Simulation summary

We ran HSE06 on r2SCAN geometries on an O atom (bonded to 1 In, 1 Ga and 1 Zn; to 2 In, 1 Ga and 1 Zn without the defect; 2.79 Å from the defect) at an O vacancy holding one H (charge -1; as H on metal; the missing O was bonded to 3 In; nearest metals In at 1.6 Å, In at 1.9 Å, In at 2.1 Å, Zn at 3.0 Å and Zn at 3.3 Å) in amorphous InGaZnO₄ with a low mass density of 4.75 g cm⁻³ (remark: such values missed their lab check; a learned potential made the glass; it may ionize in a larger cell; metals trap two of the electrons, and in HSE06 such forms are almost never as stable as charge +1) and found that its oxygen-17 quadrupolar coupling C_Q is 4.64 MHz.